1. 5-layer stack of WS2 in AbA CaC AbA CaC AcA stacking, registry given bottom first, anions in caps: HSE06 on r²SCAN+rVV10 geometries (remark: not checked against measurements) average electrostatic potential at the atoms of layer 2 relative to those of layer 1 (layers numbered from the bottom) 54.4 mV, average electrostatic potential at the atoms of layer 3 relative to those of layer 2 (layers numbered from the bottom) -48.7 mV, average electrostatic potential at the atoms of layer 4 relative to those of layer 3 (layers numbered from the bottom) 48.5 mV, average electrostatic potential at the atoms of layer 5 relative to those of layer 4 (layers numbered from the bottom) -6.5 mV
2. 5-layer stack of MoS2 in AbA BcB CaC BcB CaC stacking, registry given bottom first, anions in caps: rev-vdW-DF2 with spin-orbit coupling (remark: not checked against measurements) average electrostatic potential at the atoms of layer 2 relative to those of layer 1 (layers numbered from the bottom) -52.8 mV, average electrostatic potential at the atoms of layer 3 relative to those of layer 2 (layers numbered from the bottom) -61.2 mV, average electrostatic potential at the atoms of layer 4 relative to those of layer 3 (layers numbered from the bottom) 59.9 mV, average electrostatic potential at the atoms of layer 5 relative to those of layer 4 (layers numbered from the bottom) -69.9 mV
3. 7-layer stack of BN in Ab Bc Ca Ab Bc Ca Ab stacking, registry given bottom first, anions in caps: HSE06 on r²SCAN+rVV10 geometries (remark: not checked against measurements) average electrostatic potential at the atoms of layer 2 relative to those of layer 1 (layers numbered from the bottom) 133.7 mV, average electrostatic potential at the atoms of layer 3 relative to those of layer 2 (layers numbered from the bottom) 120.1 mV, average electrostatic potential at the atoms of layer 4 relative to those of layer 3 (layers numbered from the bottom) 118.1 mV, average electrostatic potential at the atoms of layer 5 relative to those of layer 4 (layers numbered from the bottom) 119.8 mV, average electrostatic potential at the atoms of layer 6 relative to those of layer 5 (layers numbered from the bottom) 116.0 mV, average electrostatic potential at the atoms of layer 7 relative to those of layer 6 (layers numbered from the bottom) 91.1 mV
4. 4L WSe₂ (AbA/BcB/CbC/AcA), registry given bottom first, anions in caps: optB86b-vdW (remark: not checked against measurements) average electrostatic potential at the atoms of layer 2 relative to those of layer 1 (layers numbered from the bottom) -40.2 mV, average electrostatic potential at the atoms of layer 3 relative to those of layer 2 (layers numbered from the bottom) 0.0 mV, average electrostatic potential at the atoms of layer 4 relative to those of layer 3 (layers numbered from the bottom) 40.2 mV
5. 6-monolayer-thick MoSe₂ film stacked AbA/BcB/AbA/BcB/AbA/BcB from bottom to top, registry given bottom first, anions in caps: r²SCAN+rVV10 (remark: not checked against measurements) average electrostatic potential at the atoms of layer 2 relative to those of layer 1 (layers numbered from the bottom) -38.6 mV, electron transfer into layer 2 from the underlying layer 1 1.43 ×10¹² cm⁻², average electrostatic potential at the atoms of layer 3 relative to those of layer 2 (layers numbered from the bottom) 46.5 mV, electron transfer into layer 3 from the underlying layer 2 -1.54 ×10¹² cm⁻², average electrostatic potential at the atoms of layer 4 relative to those of layer 3 (layers numbered from the bottom) -46.4 mV, electron transfer into layer 4 from the underlying layer 3 1.55 ×10¹² cm⁻²
6. van der Waals stack of 3 H-phase MoTe₂ sheets in the order AbA, BaB, AbA, registry given bottom first, anions in caps: DFT-LDA (remark: not checked against measurements) average electrostatic potential at the atoms of layer 2 relative to those of layer 1 (layers numbered from the bottom) 13.4 mV, average electrostatic potential at the atoms of layer 3 relative to those of layer 2 (layers numbered from the bottom) -13.4 mV
7. stack of α-In2Se3 (fourfold side down), α-In2Se3 (fourfold side down) and α-In2Se3 (fourfold side up) (bottom to top) in AbBcA CbBaC AcBbA stacking, registry given bottom first, anions in caps: DFT-LDA (remark: not checked against measurements; rough, as the gap is nearly or fully closed) average electrostatic potential at the atoms of layer 2 relative to those of layer 1 (layers numbered from the bottom) -911.5 mV, average electrostatic potential at the atoms of layer 3 relative to those of layer 2 (layers numbered from the bottom) 92.9 mV
8. 3-layer stack of WSi2N4 in AbBcBbA BcCaCcB CaAbAaC stacking, registry given bottom first, anions in caps: DFT-LDA (remark: not checked against measurements) average electrostatic potential at the atoms of layer 2 relative to those of layer 1 (layers numbered from the bottom) 140.6 mV, average electrostatic potential at the atoms of layer 3 relative to those of layer 2 (layers numbered from the bottom) 135.7 mV
9. a 3-layer stack of GaS in AbbA CaaC AccA stacking, sites lettered from the bottom, anions in capitals: rev-vdW-DF2 (remark: not checked against measurements) average electrostatic potential at the atoms of layer 2 relative to those of layer 1 (layers numbered from the bottom) 23.8 mV, average electrostatic potential at the atoms of layer 3 relative to those of layer 2 (layers numbered from the bottom) -6.9 mV
10. 4-layer stack of InSe in AbbA BccB CaaC AbbA stacking, registry given bottom first, anions in caps: rev-vdW-DF2 (remark: not checked against measurements) average electrostatic potential at the atoms of layer 2 relative to those of layer 1 (layers numbered from the bottom) 13.0 mV, average electrostatic potential at the atoms of layer 3 relative to those of layer 2 (layers numbered from the bottom) -6.2 mV, average electrostatic potential at the atoms of layer 4 relative to those of layer 3 (layers numbered from the bottom) -27.9 mV
11. a 5-layer stack of GaSe in AbbA BccB CaaC AbbA BccB stacking, sites lettered from the bottom, anions in capitals: r²SCAN+rVV10 (remark: not checked against measurements) average electrostatic potential at the atoms of layer 2 relative to those of layer 1 (layers numbered from the bottom) -10.2 mV, electron transfer into layer 2 from the underlying layer 1 0.62 ×10¹² cm⁻², average electrostatic potential at the atoms of layer 3 relative to those of layer 2 (layers numbered from the bottom) -17.2 mV, electron transfer into layer 3 from the underlying layer 2 0.71 ×10¹² cm⁻², average electrostatic potential at the atoms of layer 4 relative to those of layer 3 (layers numbered from the bottom) -18.4 mV, electron transfer into layer 4 from the underlying layer 3 0.68 ×10¹² cm⁻²
12. stack of α-In2Se3-type In2S3 (fourfold side up), α-In2Se3-type In2S3 (fourfold side up) and α-In2Se3-type In2S3 (fourfold side down) (bottom to top) in AcBbA BaCcB CaAbC stacking, registry given bottom first, anions in caps: optB86b-vdW (remark: not checked against measurements; rough, as the gap is nearly or fully closed) average electrostatic potential at the atoms of layer 2 relative to those of layer 1 (layers numbered from the bottom) 1156.5 mV, average electrostatic potential at the atoms of layer 3 relative to those of layer 2 (layers numbered from the bottom) -116.1 mV